[r2SCAN] MgMn2Pd3 (P2/m): largest atomic moment = 4.15 μB, magnetisation = 0.00 T, size of the spin polarisation at Fermi level = 0.00 %, lead of parallel spins over the best other order = -104 meV per magnetic atom
[r2SCAN] Lu₂BeO₄ (I4/mmm, #139): volume = 10.9 Å³ per atom
[r2SCAN] CuBeGaSe3 (Cm): formation energy = -0.67 eV per atom
[r2SCAN] VCrGe₂ (Pnma, #62): volume = 15.6 Å³ per atom
[r2SCAN+U] NiInAlO₄ (P222₁, #17) (remark: the magnetic order is undecided): largest atomic moment = 1.71 μB, magnetisation = 0.15 T, lead of parallel spins over the best other order = -31.2 meV per magnetic atom
[r2SCAN] SrInAlO₄ (P4₁22, #91): net magnetic moment = 0.00 μB per atom
[r2SCAN+DMFT at 600 K with a fixed double counting, paramagnetic] NiPd₆Hg₅ (P4/nmm, #129): paramagnet's gap by DMFT = 0.0 eV, largest instantaneous local moment along one axis by DMFT = 1.04 μB, paramagnet's largest lasting local moment along one axis by DMFT = 0.47 μB
[r2SCAN] Ti3Nb2Mn5 (R-3m), no spin: formation energy = 0.03 eV per atom
[r2SCAN+rVV10] ZnGeSb2 (P21/m): shear modulus = 30 GPa, Young's modulus = 75 GPa
[r2SCAN] CsCl-type MnZn: net magnetic moment = 0.00 μB per atom
[HSE06] lithium antimony hexafluoride (R-3, #148): theoretical least direct gap = 7.77 eV
[r2SCAN] ErRu₃O₉ (R-3m, #166): bulk modulus = 121 GPa
[r2SCAN] Ti2Pd2In (P4/mbm), (310) surface: work function = 4.21 eV
[HSE06 with spin-orbit coupling] K₆Hg₃PbSn₂ (Cmcm, #63): excess of the least direct gap over the band gap by HSE06 with spin-orbit coupling = 0.09 eV, narrowing of HSE06's band gap by spin-orbit coupling = -0.48 eV, band gap by HSE06 without spin-orbit coupling = 0.00 eV
[r2SCAN+rVV10] ScCoNi₃As₄ (Pm, #6) (remark: the magnetic order is undecided): net magnetic moment = 0.04 μB per atom
[r2SCAN] V₈Rh (I4/mmm, #139): density = 7.13 g/cm³, energy above competing phases = 2 meV/atom, cohesive energy = 4.95 eV/atom, states at Fermi level = 1.14 per eV per atom
[r2SCAN+U] Ni₃Fe₂GeO₈ (R-3m, #166): formation energy = -1.58 eV per atom
[r2SCAN] YMnNi₄ (F-43m, #216): bulk modulus = 147 GPa
[r2SCAN] β-diplatinum silicide: density = 15.90 g/cm³, energy above competing phases = 122 meV/atom, cohesive energy = 5.99 eV/atom, states at Fermi level = 0.18 per eV per atom [expt.: density 16.271 g/cm³ (β, Fe2P type, X-ray density)]
[r2SCAN+rVV10] MgBeTe2 (P3m1): volume = 24.2 Å³ per atom
[r2SCAN+rVV10] trimanganese diphosphide (Cmcm, #63): net magnetic moment = 0.00 μB per atom
[r2SCAN] LaCu₂InO₅ (Pnma, #62): largest atomic moment = 0.55 μB, magnetisation = 0.00 T, lead of parallel spins over the best other order = -111 meV per magnetic atom
[r2SCAN] MnCoB (Fmmm), (131) surface: surface energy = 2.37 J/m²
[r2SCAN] Ni4Pd13Sn3 (Imma) (remark: the magnetic order is undecided): largest atomic moment = 1.05 μB, magnetisation = 0.18 T, size of the spin polarisation at Fermi level = 58 %, lead of parallel spins over the best other order = 0.0 meV per magnetic atom
[r2SCAN] Au₄Si (I-42m, #121), nonmagnetic calculation: formation energy = -0.02 eV per atom
[r2SCAN] (110) CsNbN₂ surface (Fd-3m, #227): surface energy = 1.30 J/m²
[r2SCAN] TiMn₂Rh (F-43m, #216): lead of parallel spins over the best other order = -158 meV per magnetic atom
[r2SCAN] BaZnAs₂O₅ (P-1, #2): formation energy = -1.86 eV per atom
[r2SCAN] MnScInAlO₆ (P31m, #157): density = 5.16 g/cm³, cohesive energy = 5.79 eV/atom
[r2SCAN] Al₃O₅ (Immm, #71): theoretical least direct gap = 1.02 eV
[r2SCAN+U] MnAlO₂(BO₃) (P-1, #2): formation energy = -2.58 eV per atom
[r2SCAN] YFeC (Pnma, #62): volume = 14.8 Å³ per atom